1. MnFeSn₄ (P4/m): r2SCAN meta-GGA volumetric mass density 8.00 g/cm^3, decomposition energy (negative if stable) 92 meV/atom, E_coh per atom 3.41 eV per atom, Fermi-level density of states 0.44 per eV per atom
2. Li2ZnSiSe4 (Pmn21), (010) surface, against: water: HSE06, as a correction to r²SCAN+rVV10 ionization potential from the HSE06 hybrid functional 5.89 eV, HSE06 electron affinity 2.87 eV
3. Zn₁₆ReP₇N₂₄ (P1): r²SCANh theoretical band gap including spin-orbit coupling 1.61 eV, volumetric mass density 5.80 g/cm^3, decomposition energy (negative if stable) 72 meV/atom
4. silicon carbide (SiC) (Pmc2₁): HSE06 hybrid DFT theoretical minimum direct band gap 3.22 eV; vs expt.: SiC (3C, F-43m): smallest direct gap 6.0 eV (298 K)
5. K₂VO₃ (Cmce): r2SCAN meta-GGA largest local moment 0.60 Bohr magnetons, magnetization 0.00 T, min(E_non-FM) − EFM -54 meV per magnetic atom
6. Mg₂TiSn₂Se₈ (010) (P2₁2₁2₁): r2SCAN meta-GGA γ_surf 0.20 J/m²
7. Lu3AlO6 (R-3): r2SCAN meta-GGA incompressibility 177 GPa
8. KCu3O4 (P4/mmm): r²SCAN+U+rVV10 largest local moment 0.62 Bohr magnetons, magnetization 0.00 T, min(E_non-FM) − EFM -192 meV per magnetic atom